Calculated properties

harmonic transition-state theory on RPBE//rev-vdW-DF2 predicts that the reaction N₂H₄* → NH₂NH* + H* on Ir(211) precovered with 1.6 hfac per nm² (1.82 nm² cell, hfac: hexafluoroacetylacetonate) has a log10 k_fwd (s⁻¹) at 200 °C of 3.8, a log10 k_fwd (s⁻¹) at 300 °C of 5.4, a log10 k_fwd (s⁻¹) at 400 °C of 6.5 and a log10(k_rev/s⁻¹) at 300 °C, per site at unit coverages of 3.5.
harmonic transition-state theory on RPBE//rev-vdW-DF2 gives the reaction Rh(EtCp)(cod)* + O* → Rh(cyclo[C(CHCH3)CHCHCHCH])(cod)* + OH* on Rh(111) precovered with 7.6 O per nm² (1.57 nm² cell, cod: 1,5-cyclooctadiene) (remark: includes a transfer of charge that depends on the cell, and is probably overstated; the layer has a lower arrangement that the search missed; the search may have missed a lower arrangement of the layer; a lower minimum lies just before the saddle; may be too fast, as any rise to the separated fragments isn't counted) a log10 of the forward rate coefficient in s⁻¹ per surface site at 200 °C, for unit coverages of the reactants of 4.0, a log10 of the forward rate coefficient in s⁻¹ per surface site at 300 °C, for unit coverages of the reactants of 5.5 and a log10 of the forward rate coefficient in s⁻¹ per surface site at 400 °C, for unit coverages of the reactants of 6.6.
harmonic transition-state theory on RPBE//rev-vdW-DF2 predicts that CO dissociation (CO* → C* + O*) on Mo(110) with atomic chlorine preadsorbed at 8.9 nm⁻² (1.12 nm² of surface per periodic cell) (remark: the barrier may be too high, as the path starts above the reactants' lowest state) has a log10 k_fwd (s⁻¹) at 200 °C of -4.2, a log10 k_fwd (s⁻¹) at 300 °C of -1.4 and a log10 k_fwd (s⁻¹) at 400 °C of 0.7.
harmonic transition-state theory on optB88-vdW//rev-vdW-DF2 predicts that the reaction Ru(Me-amd)2(CO)2* → Ru(CH3NC(CH3)NCH2)(Me-amd)(CO)2* + H* on Ru(0001) precovered with 1.9 Me-amd per nm² (1.59 nm² cell, Me-amd: N,N'-dimethylacetamidinate) (remark: the same calculation in rev-vdW-DF2 missed its lab check on clean surfaces' barriers; may be too fast, as any rise to the separated fragments isn't counted) has a log10 k_fwd (s⁻¹) at 200 °C of 8.7, a log10 k_fwd (s⁻¹) at 300 °C of 9.5, a log10 k_fwd (s⁻¹) at 400 °C of 10.0 and a log10(reaction probability per collision from the gas) at 300 °C, site blocking by the layer ignored of 0.0.